DFT results

When the (1 1 0) surface plane of ordered W₀.₅Mo₀.₅Al (space group P4mm) (6.8 Å film) is calculated with r2SCAN meta-GGA, the DOS near E_F (about ±0.2 eV) is 0.654 states/eV per atom.

When the (112̄0) surface plane of Mg1 Pd4 Sn2 Sr1 (space group R3̄m) (9.0 Å film) is calculated with HSE06 hybrid DFT, the theoretical energy band gap is 0.00 eV.

When the neutral Ge vacancy (site 1 of 2) in Ba1 Ge6 Ir4 (space group I4̄2m) (33-atom cell, from the pure elements) is calculated with DFT (PBEsol) (remark: doubtful), the defect formation energy is 1.26 eV.

When the (0 0 1) surface plane of Ir2 Lu5 (space group C2/c) (3.5 Å film) is calculated with DFT (PBEsol), the DOS near E_F (about ±0.2 eV) is 0.967 states/eV per atom.

When the (11-20) surface of LaHfSbO6 (space group P312) (10.8 Å film) is calculated with r2SCAN meta-GGA, the specific surface energy is 1.38 J/m².

When the (112̄0) surface plane of Ga1 O2 Pd1 (space group R3̄m) (8.8 Å film) is calculated with r2SCAN meta-GGA, the ⟨d_NN⟩ is 1.935 Å, the film thickness (nucleus to nucleus) is 7.416 Å and the smallest interatomic separation is 1.829 Å.

When a Ga-on-Ge substitution (site 3 of 3) in Ge3 Se2 Sn3 Te4 (space group P1) (1 in 6) is calculated with rVV10, the substitution energy E_sub is -0.09 eV.

When C4 Lu1 Mn4 Sc1 (space group F222) is calculated with HSE06 hybrid DFT, the theoretical energy band gap is 0.00 eV.

We ran HSE06 hybrid DFT on Ag1 Cu3 Sb4 Sr2 (space group P4̄m2) and found that its DOS near E_F (about ±0.4 eV) is 0.267 states/eV per atom.

We ran r2SCAN meta-GGA on the (1 0 0) surface plane of Ba1 Bi1 Cd1 F1 (space group P4/nmm) (4.6 Å film) and found that its ionization potential is 3.42 eV.

We ran DFT (PBEsol) on C6 Hf3 Nb2 Ta1 (space group C2/m) and found that its wavenumber of the lowest-lying optical phonon at the Brillouin zone centre (negative if imaginary) is 135.9 1/cm.

We ran HSE06 hybrid DFT on the (0 1 0) surface plane of Al1 Ga2 Li3 O6 (space group Cm) (13.8 Å film) and found that its theoretical energy band gap is 3.30 eV.

When the (1 0 0) surface plane of As2 Cu1 Pt1 Sr1 (space group P4/nmm) (4.3 Å film) is calculated with HSE06 hybrid DFT, the theoretical energy band gap is 0.00 eV.

When a Si-on-Bi substitution in Bi1 K1 Li6 O6 (space group R3̄m) (1 in 4) is calculated with DFT (PBEsol), the M_tot per cell is 0.999 Bohr magnetons and the maximum local spin moment is 0.124 Bohr magnetons.

When La4 O1 Zn2 (space group I4/mmm) is calculated with MACE-MPA-0 (machine-learned potential), the elastic stiffness coefficient c44 is 19.34 GPa, the ν_H is 0.320, the speed of sound (longitudinal, polycrystalline) is 3.778 km s⁻¹, the transverse elastic wave velocity in the polycrystal is 1.945 km s⁻¹ and the θ_D from the mean sound velocity is 216.6 K.

We ran HSE06 hybrid DFT on Se substituting for As in LaAuAsH (space group P3m1) (1 in 8) and found that its theoretical widest gap in the density of states around E_F is 0.626 eV and its theoretical electronic gap between occupied and empty levels is 0.000 eV.

We ran HSE06 hybrid DFT on a Nb-on-Hf substitution (site 2 of 2) in C5 Hf2 W1 Zr2 (space group R3m) (1 in 6) (remark: doubtful: the cells may differ in a second way, such as a distortion that only some of them made, so their differences needn't come from the stated change) and found that its substitution energy E_sub is 0.34 eV.

When N1 Nb2 Zr1 (space group P4/nmm) is calculated with vdW-DF-cx, the DOS near E_F (about ±0.4 eV) is 0.769 states/eV per atom.

We ran DFT (PBEsol) on a C-on-O substitution in delafossite PdCoO₂ (1 in 14) and found that its DOS near E_F (about ±0.4 eV) is 0.458 states/eV per atom, its spin polarisation in the vicinity of the Fermi level is -9.75 %, its M_tot per cell is 1.401 Bohr magnetons and its maximum local spin moment is 0.331 Bohr magnetons.

We ran r2SCAN+SOC on the (1 1 0) surface plane of Cu1 La1 Rh1 Y1 (space group F4̄3m) (12.3 Å film) and found that its workfunction is 2.82 eV.

We ran HISS+SOC on a sheet of Li2TeCl6 (space group P-31m) (3 layers) and found that its ionization potential is 7.96 eV.

When Ac1 H1 O2 (space group P2₁/m) is calculated with DFT-LDA, the mean high-frequency relative permittivity is 3.692 and the mean long-wavelength refractive index is 1.921.

We ran PBEsol+DMFT on the (112̄0) surface plane of Bi1 Cl6 Cs1 Mn1 (space group P312) (10.2 Å film) and found that its theoretical energy band gap is 3.37 eV.

When the (112̄0) surface plane of Al1 C1 Zr2 (space group R3̄m) (6.6 Å film) is calculated with DFT (PBEsol), the specific surface energy is 2.28 J/m².